First-principles data

- the reaction C2H6* → C2H5* + H* on Si-terminated hexagonal MoSi2(10-11): rev-vdW-DF2 length of the breaking C-H bond in the transition state 1.65 Å, magnitude of the TS imaginary frequency with the slab atoms held fixed 636 cm-1, total net Bader charge of the adsorbed species in the TS geometry -0.46 e, ΔZPE‡ (forward) -0.15 eV
- the reaction CH3C(CH)OH* → CH2C(CH)OH* + H* on Cu(111): rev-vdW-DF2 length of the breaking C-H bond in the transition state 1.72 Å, magnitude of the TS imaginary frequency with the slab atoms held fixed 957 cm-1, total net Bader charge of the adsorbed species in the TS geometry -0.53 e, ΔZPE‡ (forward) -0.18 eV
- CH3CH2CH2CH2_ads → CH3CH2CH2CH_ads + H_ads on aluminum-terminated RuAl(100): rev-vdW-DF2 length of the breaking C-H bond in the transition state 1.53 Å, magnitude of the TS imaginary frequency with the slab atoms held fixed 1271 cm-1, total net Bader charge of the adsorbed species in the TS geometry -1.25 e, ΔZPE‡ (forward) -0.18 eV
- cyclo[C(CCH3)CCHCHCH]* → cyclo[C(CCH3)CCCHCH]* + H* on Ni/Si-terminated NiSi(111): rev-vdW-DF2 length of the breaking C-H bond in the transition state 1.66 Å, magnitude of the TS imaginary frequency with the slab atoms held fixed 890 cm-1, total net Bader charge of the adsorbed species in the TS geometry -2.39 e, ΔZPE‡ (forward) -0.17 eV